Computed values

Compound & System & Method & Remark & Result \\
\hline
In-Zn-O in the amorphous phase (In:Zn at. ratio 2:1) & Zn atom (bonded to 4 O; 3.18 Å from the defect) at interstitial H (charge -1; as a hydroxyl; nearest metals Zn at 2.3 Å, Zn at 2.4 Å, Zn at 2.7 Å, In at 2.7 Å and In at 3.0 Å) & HSE06 on r2SCAN geometries & such values missed their lab check; a learned potential made the glass; it may ionize in a larger cell; metals trap two of the electrons, and in HSE06 such forms are almost never as stable as charge +1 & quadrupole coupling C_Q of ⁶⁷Zn 13.0 MHz \\
In-Zn-O in the amorphous phase (In:Zn at. ratio 1:5) & Zn atom (bonded to 4 O; 3.30 Å from the defect) at interstitial H (charge +1; as a hydroxyl; nearest metals Zn at 2.3 Å, Zn at 2.4 Å, Zn at 2.8 Å, Zn at 2.8 Å and Zn at 2.8 Å) & DFT (r2SCAN) & such values missed their lab check; a learned potential made the glass & quadrupole coupling C_Q of ⁶⁷Zn 27.0 MHz; field-gradient asymmetry η 0.37 \\
In-Zn-O in the amorphous phase (In:Zn at. ratio 1:1) & Zn atom (with a share of the trapped electrons; neighbours O at 1.94 and 1.99 Å; H at 1.88 Å; nearest metal Zn at 2.76 Å; 1.88 Å from the defect) at an O vacancy holding one H (charge -1; as H on metal; the missing O was bonded to 1 In and 2 Zn; nearest metals Zn at 1.8 Å, In at 2.4 Å, Zn at 2.4 Å, In at 3.4 Å and Zn at 3.7 Å) & HSE06 on r2SCAN geometries & such values missed their lab check; a learned potential made the glass; it may ionize in a larger cell; metals trap two of the electrons, and in HSE06 such forms are almost never as stable as charge +1 & quadrupole coupling C_Q of ⁶⁷Zn 15.4 MHz; field-gradient asymmetry η 0.79 \\
amorphous Ga-Zn oxide (Ga:Zn = 1:2) & Zn atom (bonded to 4 O; 3.13 Å from the defect) at an O vacancy (charge +2; the missing O was bonded to 2 Ga and 2 Zn; nearest metals Zn at 2.1 Å, Ga at 2.2 Å, Ga at 2.5 Å, Zn at 2.6 Å and Zn at 3.1 Å) & DFT (r2SCAN) & such values missed their lab check; a learned potential made the glass; includes a lasting rearrangement of the glass & quadrupole coupling C_Q of ⁶⁷Zn 23.5 MHz; field-gradient asymmetry η 0.83 \\
a-In–Ga–Zn–O with cation ratio In:Ga:Zn = 2:1:2 & Zn atom (bonded to 4 O; 3.88 Å from the defect) at interstitial H (charge -1; as a hydroxyl; nearest metals Zn at 2.5 Å, In at 2.8 Å, In at 3.0 Å, In at 3.1 Å and Zn at 3.2 Å) & LAK on r2SCAN geometries & such values missed their lab check; a learned potential made the glass; metals trap two of the electrons, and in HSE06 such forms are almost never as stable as charge +1 & quadrupole coupling C_Q of ⁶⁷Zn -18.7 MHz \\
amorphous In-Ga-Zn oxide (In:Ga:Zn = 1:1:4) & Zn atom (bonded to 4 O; 3.17 Å from the defect) at interstitial H (charge -1; as H on metal; nearest metals Zn at 1.9 Å, In at 1.9 Å, Zn at 2.2 Å, Zn at 2.5 Å and Zn at 3.2 Å) & DFT (r2SCAN) & such values missed their lab check; a learned potential made the glass; usually not the lowest form at this charge; includes a lasting rearrangement of the glass; the sign means little, as η is near 1 & quadrupole coupling C_Q of ⁶⁷Zn -14.9 MHz; field-gradient asymmetry η 0.92 \\
a-In–Ga–Zn–O with cation ratio In:Ga:Zn = 1:3:2 & Zn atom (bonded to 3 O; to 4 O without the defect; 2.06 Å from the defect) at an O vacancy (charge 0; the missing O was bonded to 1 In, 2 Ga and 1 Zn; nearest metals In at 1.6 Å, Ga at 2.0 Å, Zn at 2.1 Å, Ga at 2.2 Å and Zn at 3.6 Å) & DFT (r2SCAN) & such values missed their lab check; a learned potential made the glass & quadrupole coupling C_Q of ⁶⁷Zn 28.8 MHz; field-gradient asymmetry η 0.58 \\
a-In–Ga–Zn–O with cation ratio In:Ga:Zn = 2:1:3 & Zn atom (with a share of the trapped electrons; neighbours O at 2.01, 2.01 and 2.12 Å; nearest metal Zn at 2.42 Å; 4.44 Å from the defect) at interstitial H (charge -1; as a hydroxyl; nearest metals Zn at 2.5 Å, Ga at 2.7 Å, Zn at 2.7 Å, In at 2.9 Å and In at 2.9 Å) & HSE06 on r2SCAN geometries & such values missed their lab check; a learned potential made the glass; it may ionize in a larger cell; metals trap two of the electrons, and in HSE06 such forms are almost never as stable as charge +1; includes a lasting rearrangement of the glass & quadrupole coupling C_Q of ⁶⁷Zn 26.5 MHz; field-gradient asymmetry η 0.46 \\
a-In–Ga–Zn–O with cation ratio In:Ga:Zn = 5:1:6 & Zn atom (bonded to 3 O at 1.86 to 1.93 Å), undefected host, quenched structure no. 5 & r2SCAN with semicore states & such values missed their lab check; a learned potential made the glass & quadrupole coupling C_Q of ⁶⁷Zn 50.9 MHz \\
amorphous InGaZnO4 (cooled at 270 K/ps) & Zn atom (bonded to 4 O; 3.94 Å from the defect) at an O vacancy with one H 2.3 Å away (charge -1; as H on metal; the missing O was bonded to 2 In and 2 Zn; the metals nearest to the vacant site are Zn at 1.6 Å, In at 1.8 Å, Zn at 1.9 Å, In at 2.3 Å and Ga at 3.4 Å) & DFT (r2SCAN) & such values missed their lab check; a learned potential made the glass; it may ionize in a larger cell; metals trap two of the electrons, and in HSE06 such forms are almost never as stable as charge +1; the sign means little, as η is near 1 & quadrupole coupling C_Q of ⁶⁷Zn -9.6 MHz; field-gradient asymmetry η 0.97 \\
a-In–Ga–Zn–O with cation ratio In:Ga:Zn = 1:4:1 & Zn atom (with a share of the trapped electrons; neighbours O at 2.00, 2.00, 2.23 and 2.39 Å; nearest metal Ga at 2.33 Å; 2.39 Å from the defect) at interstitial H (charge -1; as a hydroxyl; nearest metals Zn at 2.4 Å, Ga at 2.5 Å, Zn at 2.6 Å, Ga at 2.6 Å and In at 3.1 Å) & DFT (r2SCAN) & such values missed their lab check; a learned potential made the glass; metals trap two of the electrons, and in HSE06 such forms are almost never as stable as charge +1; includes a lasting rearrangement of the glass & quadrupole coupling C_Q of ⁶⁷Zn 20.1 MHz; field-gradient asymmetry η 0.61 \\
amorphous In-Zn oxide (In:Zn = 5:1) & Zn atom (bonded to 5 O at 2.01 to 2.35 Å), defect-free, quenched sample 4 & LAK on r2SCAN geometries & such values missed their lab check; a learned potential made the glass & quadrupole coupling C_Q of ⁶⁷Zn 28.6 MHz \\
In-Zn-O in the amorphous phase (In:Zn at. ratio 1:2) & Zn atom (bonded to 6 O; to 4 O without the defect; 3.80 Å from the defect) at interstitial H (charge -1; as a hydroxyl; nearest metals Zn at 2.3 Å, In at 2.4 Å, Zn at 2.5 Å, Zn at 2.6 Å and In at 3.1 Å) & HSE06 on r2SCAN geometries & such values missed their lab check; a learned potential made the glass; it may ionize in a larger cell; metals trap two of the electrons, and in HSE06 such forms are almost never as stable as charge +1; includes a lasting rearrangement of the glass & quadrupole coupling C_Q of ⁶⁷Zn -16.0 MHz \\
a-In–Ga–Zn–O with cation ratio In:Ga:Zn = 2:3:1 & Zn atom (bonded to 4 O and 1 H; to 5 O without the defect; 1.77 Å from the defect) at interstitial H (charge -1; as H on metal; nearest metals Zn at 1.6 Å, Zn at 1.8 Å, In at 2.6 Å, Ga at 3.1 Å and Ga at 3.4 Å) & DFT (r2SCAN) & such values missed their lab check; a learned potential made the glass; usually not the lowest form at this charge; includes a lasting rearrangement of the glass & quadrupole coupling C_Q of ⁶⁷Zn 10.5 MHz; field-gradient asymmetry η 0.32 \\
amorphous Ga-Zn oxide (Ga:Zn = 1:1) & Zn atom (bonded to 5 O; 3.73 Å from the defect) at an O vacancy holding two H (charge 0; as two H on metals; the missing O was bonded to 2 Ga and 1 Zn; nearest metals Ga at 1.8 Å, Zn at 2.0 Å, Zn at 3.0 Å, Zn at 3.1 Å and Ga at 3.2 Å) & HSE06 on r2SCAN geometries & such values missed their lab check; a learned potential made the glass; includes a lasting rearrangement of the glass; the sign means little, as η is near 1 & quadrupole coupling C_Q of ⁶⁷Zn 16.6 MHz \\
amorphous Ga-Zn oxide (Ga:Zn = 2:1) & Zn atom (bonded to 4 O; 3.42 Å from the defect) at an O vacancy (charge +2; the missing O was bonded to 3 Ga; nearest metals Ga at 2.7 Å, Ga at 2.7 Å, Ga at 3.3 Å, Zn at 3.3 Å and Ga at 3.3 Å) & LAK on r2SCAN geometries & such values missed their lab check; a learned potential made the glass & quadrupole coupling C_Q of ⁶⁷Zn 17.6 MHz \\